According to PET-OMat-S (machine-learned potential), Ga<sub>3</sub>AlN<sub>2</sub>P<sub>2</sub> (space group P3m1) ((11-20)-plane biaxial strain: +2%) has a strain energy per atom of 8.218 meV/atom and a mean in-plane stress (negative in compression) of 3.968 GPa.
According to vdW-DF2, MoSeTe (space group R3m) ([1-100]–[11-20] shear strain: +2.25%) has a computed lowest direct band-gap energy E<sub>dir</sub> of 0.948 eV.
At the vdW-DF-cx level, Ge2SbGaTe5 (space group P3m1) (-1% biaxial strain in the (0001) plane) shows a D(E) averaged from about 0.2 eV below to about 0.2 eV above E<sub>F</sub> of 0.314 states/eV per atom.
Experiment gives ErFe4Al8 (I4/mmm) a = 8.73, c = 5.04 Å (ThMn12 type, X-ray diffraction). According to PBE, ErFe4Al8 (space group I4/mmm) has a unit-cell parameter a of 8.677 Å and a c lattice constant of 5.016 Å.
According to r2SCAN, MgMnZnN<sub>3</sub> (space group Cc) (ferromagnetic configuration) has a largest on-site spin moment of 1.957 Bohr magnetons.
At the PBE+D3 level, K5LiSe3 (space group P-62m) shows a cell volume per atom of 34.6 Å³ per atom.
According to PBEsol, CdHgZnSe<sub>3</sub> (space group Imm2) has a unit-cell parameter a of 4.191 Å, a lattice parameter b of 4.196 Å, a c lattice constant of 18.02 Å, a density of 6.449 g/cm3 and a mean nearest-neighbor separation of 2.551 Å.
According to r2SCAN, Ba2TiSi2O8 (space group P4bm) (+4.5% biaxial strain in the (001) plane, other dimensions held) has a directionally averaged hole effective mass (harmonic mean) of 2.986 mₑ, a strain energy per atom of 47.59 meV/atom and a mean in-plane stress (negative in compression) of 10.93 GPa.